We ran r²SCAN+rVV10 on a bilayer of GaSe-type GaInS2 (S-In-Ga-S from the bottom) on SnS2 with its upper layer shifted 1/6 of the cell's long diagonal from AbC CbbC stacking (planes lettered upward from the bottom, anions in caps, common lattice by strain, AbC AccA at slide fraction 1/3) (remark: not checked against measurements) and found that its energy relative to AbC AccA stacking is 45.44 meV per unit cell, its vertical separation between the closest atomic planes of neighboring layers is 3.458 Å and its change in electrostatic potential from the bottom vacuum to the top vacuum is 421.4 mV.